Simulation summary

| compound | symmetry | method | calculated bandgap [eV] |
|---|---|---|---|
| PuRb3Cl6 | P21/c, No. 14 | HSE | 3.8 |
| LaGaBi2 | P4/mmm | HSE | 0.0 |